DFT results

Boltzmann transport at a constant relaxation time (r2SCAN's bands fitted to HSE06's, with spin-orbit coupling) predicts that NiHf2S4 (space group C2/m) has a complexity factor Nv*K* at a hole doping level of 10²⁰ cm⁻³ and T = 300 K of 3.7.
Boltzmann transport at a constant relaxation time (r2SCAN's bands fitted to HSE06's, with spin-orbit coupling) gives zinc blende HgTe a complexity factor Nv*K* at a hole doping level of 10²⁰ cm⁻³ and T = 300 K of 1.3.
Boltzmann transport at a constant relaxation time (r2SCAN's bands fitted to HSE06's, with spin-orbit coupling) gives ordered ScSe₀.₅S₀.₅ (space group R3m, no. 160) a complexity factor Nv*K* at a hole doping level of 10²⁰ cm⁻³ and T = 300 K of 1.5.
Boltzmann transport at a constant relaxation time (r2SCAN's bands fitted to HSE06's, with spin-orbit coupling) predicts that Si₇C (space group P-43m, no. 215) has a complexity factor Nv*K* at a hole doping level of 10²⁰ cm⁻³ and T = 300 K of 4.7.
Boltzmann transport at a constant relaxation time (r2SCAN's bands fitted to HSE06's, with spin-orbit coupling) gives BiTe (space group P-3m1, no. 164) a complexity factor Nv*K* at a hole doping level of 10²⁰ cm⁻³ and T = 300 K of 3.7.